Calculated properties

Compound; Symmetry; Theory; Result
RbSnPO4; P21/m; r2SCAN meta-GGA; "occupation n_3p per P atom 1.1; mean energy of the filled phosphorus 3p states measured from the valence band edge -5.34 eV; occupation n_2p per O atom 5.0; mean energy of the filled oxygen 2p states measured from the valence band edge -3.16 eV"
Ni3Cr2Sb(PO4)6; R3; r2SCAN+U; "occupation n_5p per Sb atom 1.1; barycentre of the filled part of the Sb 5p band referenced to the Fermi energy -7.54 eV; occupation n_3p per P atom 1.1; barycentre of the filled part of the P 3p band referenced to the Fermi energy -5.65 eV; occupation n_2p per O atom 5.1; barycentre of the filled part of the O 2p band referenced to the Fermi energy -3.56 eV"
tetragonal LaCu9Al2; I41/amd; r2SCAN meta-GGA; "occupation n_5d per La atom 2.5; barycentre of the filled part of the La 5d band referenced to the Fermi energy -2.50 eV; occupation n_4f per La atom 0.2; barycentre of the filled part of the La 4f band referenced to the Fermi energy -2.21 eV; occupation n_3d per Cu atom 9.7; barycentre of the filled part of the Cu 3d band referenced to the Fermi energy -3.25 eV"
orthorhombic Cs3SbS4; Pnma; r2SCAN+rVV10; "occupation n_5p per Cs atom 6.0; mean energy of the filled cesium 5p states measured from the valence band edge -7.29 eV; occupation n_5s per Sb atom 1.3; mean energy of the filled antimony 5s states measured from the valence band edge -10.08 eV; occupation n_5p per Sb atom 2.5; occupation n_3p per S atom 4.9"
YRhBi2; P4/nmm; r2SCAN+rVV10; "occupation n_4d per Y atom 2.1; barycentre of the filled part of the Y 4d band referenced to the Fermi energy -2.66 eV; occupation n_4d per Rh atom 8.5; barycentre of the filled part of the Rh 4d band referenced to the Fermi energy -2.66 eV; occupation n_6s per Bi atom 1.7; barycentre of the filled part of the Bi 6s band referenced to the Fermi energy -11.34 eV"
monoclinic Bi5O7F; C2/m; r2SCAN+rVV10; "occupation n_2p per F atom 5.7; mean energy of the filled fluorine 2p states measured from the valence band edge -2.37 eV"
rhombohedral Ba3Pt2; R-3m; r2SCAN+rVV10; "occupation n_5p per Ba atom 6.0; barycentre of the filled part of the Ba 5p band referenced to the Fermi energy -13.89 eV; occupation n_5d per Pt atom 9.5; barycentre of the filled part of the Pt 5d band referenced to the Fermi energy -2.72 eV"
monoclinic K3Ce2PuSe6; C2/m; r2SCAN+rVV10; "occupation n_3p per K atom 6.0; mean energy of the filled potassium 3p states measured from the valence band edge -14.39 eV; occupation n_5d per Ce atom 1.7; occupation n_4f per Ce atom 1.2; mean energy of the filled cerium 4f states measured from the valence band edge -0.25 eV; occupation n_6d per Pu atom 2.0"
B-type AlP3O9; P21/c; r2SCAN meta-GGA; "occupation n_3p per Al atom 0.7; mean energy of the filled aluminum 3p states measured from the valence band edge -5.21 eV; occupation n_3p per P atom 1.1; mean energy of the filled phosphorus 3p states measured from the valence band edge -5.64 eV; occupation n_2p per O atom 5.0; mean energy of the filled oxygen 2p states measured from the valence band edge -2.85 eV"
hexagonal Ag6InBi; P-6m2; r2SCAN meta-GGA; "occupation n_4d per Ag atom 9.8; barycentre of the filled part of the Ag 4d band referenced to the Fermi energy -4.95 eV; occupation n_5s per In atom 1.5; barycentre of the filled part of the In 5s band referenced to the Fermi energy -5.67 eV; occupation n_5p per In atom 2.6; barycentre of the filled part of the In 5p band referenced to the Fermi energy -2.96 eV"
monoclinic TlAuHfTe3; P21/m; r2SCAN+rVV10; "occupation n_5s per Te atom 1.8; mean energy of the filled tellurium 5s states measured from the valence band edge -11.61 eV; occupation n_5p per Te atom 4.4; mean energy of the filled tellurium 5p states measured from the valence band edge -3.04 eV"
YMgNiZn; F-43m; r2SCAN meta-GGA; "occupation n_4d per Y atom 2.9; barycentre of the filled part of the Y 4d band referenced to the Fermi energy -1.91 eV; occupation n_3d per Ni atom 8.9; barycentre of the filled part of the Ni 3d band referenced to the Fermi energy -1.55 eV; occupation n_3d per Zn atom 9.9; barycentre of the filled part of the Zn 3d band referenced to the Fermi energy -7.41 eV"
azurite Cu3(CO3)2(OH)2; -; r2SCAN+U; "occupation n_3d per Cu atom 9.2; mean energy of the filled copper 3d states measured from the valence band edge -3.40 eV; occupation n_1s per H atom 0.3; mean energy of the filled hydrogen 1s states measured from the valence band edge -6.77 eV; occupation n_2p per C atom 1.4; mean energy of the filled carbon 2p states measured from the valence band edge -6.31 eV"
monoclinic C9H7NO2; P21; r2SCAN+rVV10; "occupation n_2p per C atom 2.7; mean energy of the filled carbon 2p states measured from the valence band edge -4.57 eV; occupation n_1s per H atom 0.7; mean energy of the filled hydrogen 1s states measured from the valence band edge -4.97 eV; occupation n_2p per O atom 4.6; mean energy of the filled oxygen 2p states measured from the valence band edge -3.07 eV"
triclinic In2USnCl8; P-1; r2SCAN+rVV10; "occupation n_5s per In atom 1.9; mean energy of the filled indium 5s states measured from the valence band edge -2.36 eV; occupation n_5p per In atom 0.8; occupation n_6d per U atom 2.1; occupation n_5f per U atom 2.8; mean energy of the filled uranium 5f states measured from the valence band edge -0.87 eV"
triclinic C13H16N4PtS4; P-1; r2SCAN+rVV10; "occupation n_2p per N atom 3.1; mean energy of the filled nitrogen 2p states measured from the valence band edge -5.39 eV; occupation n_1s per H atom 0.6; mean energy of the filled hydrogen 1s states measured from the valence band edge -6.33 eV; occupation n_5d per Pt atom 8.6; mean energy of the filled platinum 5d states measured from the valence band edge -3.31 eV"